Simulation summary

When Fe₆Ge₂B (P6̄2m, No. 189) (elements: metals) is calculated with DFT (r2SCAN), the lowest energy change on exchanging the positions of two dissimilar atoms is 1.43 eV. When titanium aluminum carbide 312 MAX phase is calculated with DFT (r2SCAN), the lowest energy change on exchanging the positions of two dissimilar atoms is 3.17 eV. We ran DFT (r2SCAN) on Y3Co7Au2 (Pmma) (elements: metals) and found that its lowest energy change on exchanging the positions of two dissimilar atoms is 0.93 eV. We ran DFT (r2SCAN) on MnSiTe₃ (C2/m, No. 12) and found that its lowest energy change on exchanging the positions of two dissimilar atoms is 1.30 eV. We ran r²SCAN+rVV10 on CsBiTe₂ (R3̄m, No. 166) (elements: metals) and found that its lowest energy change on exchanging the positions of two dissimilar atoms is 2.19 eV. When CsThAgPo3 (Cmmm) is calculated with r²SCAN+rVV10, the lowest energy change on exchanging the positions of two dissimilar atoms is 1.97 eV. When Ru2HfSi (Fm-3m) (elements: metals) is calculated with r²SCAN+rVV10, the lowest energy change on exchanging the positions of two dissimilar atoms is 1.21 eV. When IrSn2 (Cmce) (elements: metals) is calculated with DFT (r2SCAN), the lowest energy change on exchanging the positions of two dissimilar atoms is 3.15 eV. When ScPd₇ (I4/mmm, No. 139) is calculated with DFT (r2SCAN), the lowest energy change on exchanging the positions of two dissimilar atoms is 0.36 eV. When hexagonal iron germanide (P6/mmm, No. 191) (elements: metals) is calculated with DFT (r2SCAN) (remark: another defect is cheaper), the lowest energy change on exchanging the positions of two dissimilar atoms is 2.88 eV. When Sm₃Ni₃Sb₄ (I4̄3d, No. 220) is calculated with DFT (r2SCAN), the lowest energy change on exchanging the positions of two dissimilar atoms is 3.28 eV. When IrSiS (P2₁/c, No. 14) (elements: metals) is calculated with r²SCAN+rVV10, the lowest energy change on exchanging the positions of two dissimilar atoms is 4.33 eV. We ran DFT (r2SCAN) on Ag₃Ga₃Te₂O₁₂ (Ia3̄d, No. 230) (elements: metals) and found that its lowest energy change on exchanging the positions of two dissimilar atoms is 2.04 eV. When pentatitanium trisilicide (P6₃/mcm, No. 193) (elements: metals) is calculated with DFT (PBEsol), the lowest energy change on exchanging the positions of two dissimilar atoms is 4.20 eV.